{"formula": "Ti5Rh3", "sg": "No. 193", "xc": "HSE06", "electronic density of states near the Fermi level (within about 0.4 eV) [states/eV per atom]": 0.861}
{"formula": "Pd2Te3", "sg": "R-3m", "case": "(11-20) surface, 8.1 Å film", "xc": "optPBE-vdW", "electronic density of states near the Fermi level (within about 0.2 eV) [states/eV per atom]": 0.521}
{"formula": "YNi4GaAl2 (10-10) surface", "sg": "No. 166", "case": "5.8 Å slab", "xc": "LDA", "electronic density of states near the Fermi level (within about 0.2 eV) [states/eV per atom]": 0.644}
{"formula": "Cr3Si-type Nb3Pt", "case": "Cr substituting for Pt, sublattice concentration 1/8", "xc": "HSE06", "electronic density of states near the Fermi level (within about 0.4 eV) [states/eV per atom]": 0.728}
{"formula": "Cd3Hg3S4Se2", "sg": "No. 156", "case": "neutral Cd vacancy (next to 3 S and 1 Se), 36-atom supercell", "xc": "LDA", "remark": "doubtful: the moment doesn't fit the electron count, so bands are partly filled on this k-mesh", "cell spin magnetic moment [μ_B]": 0.633, "largest on-site spin moment [μ_B]": 0.118}
{"formula": "YSc4InN6", "sg": "No. 156", "case": "neutral N vacancy (site 6 of 6), 36-atom cell, chemical potentials of the pure elements", "xc": "PBEsol", "formation enthalpy [eV]": 1.65}
{"formula": "Ca9Sn3O2", "sg": "No. 164", "case": "In substituting for Sn (site 2 of 2), sublattice concentration 1/6", "xc": "r2SCAN", "energy of substitution [eV]": 1.09}
{"formula": "MgRh3In2", "sg": "No. 65", "xc": "r2SCAN", "V/N [Å3/atom]": 15.9}
{"formula": "MgY2S3 (001) surface", "sg": "No. 139", "case": "8.2 Å slab", "xc": "MACE-MPA-0 (machine-learned potential)", "specific surface energy [J/m²]": 0.54}
{"formula": "chalcopyrite copper aluminum diselenide", "case": "Pt substituting for Cu, sublattice concentration 1/8", "expt.": "undoped CuAlSe2 (chalcopyrite, I-42d): band gap 2.71 eV", "xc": "DD-r2SCANH", "theoretical width of the largest electronic gap close to E_F [eV]": 1.111, "theoretical HOMO-LUMO energy gap ΔE_HL [eV]": 0.000, "cell spin magnetic moment [μ_B]": 1, "largest on-site spin moment [μ_B]": 0.501}
{"formula": "B5As3Sb2 (100) surface", "sg": "No. 5", "case": "11.7 Å slab", "xc": "r2SCAN+D3(BJ)", "conduction band minimum below the vacuum level [eV]": 5.02}
{"formula": "MgMoN2", "sg": "No. 194", "case": "Zn substituting for Mo, sublattice concentration 1/8", "xc": "AK13", "remark": "doubtful: the moment doesn't fit the electron count, so bands are partly filled on this k-mesh", "theoretical HOMO-LUMO energy gap ΔE_HL [eV]": 0.000}
{"formula": "FePt3", "sg": "No. 194", "xc": "r2SCAN", "lattice parameter along the a axis [angstrom]": 5.524, "lattice parameter c [angstrom]": 4.458}
{"formula": "LaPtGeSi (110) surface", "sg": "No. 11", "case": "9.0 Å slab", "xc": "r2SCAN", "mean nearest-neighbour (NN) spacing [angstrom]": 2.582, "extent of the slab's atomic coordinates along the surface normal [angstrom]": 7.874, "separation of the closest pair of atoms [angstrom]": 2.352}
{"formula": "ScZr2Zn6", "case": "slab model of the (10-10) surface, ~13 Å thick ({11-20} of the parent hexagonal lattice), outermost Zn replaced by In", "xc": "BEEF-vdW", "WF [eV]": 4.56}
{"formula": "CsBr3 (cesium tribromide)", "sg": "No. 166", "case": "(11-20) surface, 12.8 Å slab", "xc": "HISS+SOC", "theoretical lowest direct band-gap energy E_dir [eV]": 3.621}
{"formula": "kesterite Cu2ZnSnSe4", "sg": "I-4", "case": "Hf substituting for Cu (site 1 of 2), 1 in 10", "xc": "HSE06", "remark": "doubtful: it includes the strain energy of another functional's geometry", "energy of substitution [eV]": 0.85}
{"formula": "SrSiAs2 (110) surface", "sg": "No. 122", "case": "5.0 Å slab", "xc": "N12-SX", "ionization potential (IP) [eV]": 4.57}
{"formula": "CoPS3 (cobalt phosphorus trisulfide)", "sg": "No. 12", "case": "2D slab, 2-layer slab", "xc": "rev-vdW-DF2", "conduction band minimum below the vacuum level [eV]": 5.00}
{"formula": "Pt3NiAl5", "sg": "P3m1", "case": "(11-20) surface, 8.3 Å film", "xc": "MS-B86bl", "electronic density of states near the Fermi level (within about 0.2 eV) [states/eV per atom]": 0.555}
{"formula": "Li2Cd2PSb", "sg": "No. 160", "case": "neutral Li vacancy (4-fold site), 24-atom cell, chemical potentials of the pure elements", "xc": "r2SCAN+D4", "remark": "doubtful: it includes the strain energy of another functional's geometry", "formation enthalpy [eV]": 1.55}
{"formula": "KCuO2", "sg": "Cmcm", "case": "(100) surface, 8.9 Å film", "xc": "r2SCAN+D3(BJ)-ATM", "ionization potential (IP) [eV]": 3.70}
{"formula": "ZnGa2SiAs4", "sg": "No. 121", "xc": "LDA", "E_form [eV atom⁻¹]": -0.25}
{"formula": "Na2PtS2", "sg": "No. 36", "xc": "r2SCAN", "lattice parameter along the a axis [angstrom]": 3.560, "lattice parameter b [angstrom]": 10.36, "lattice parameter c [angstrom]": 10.85}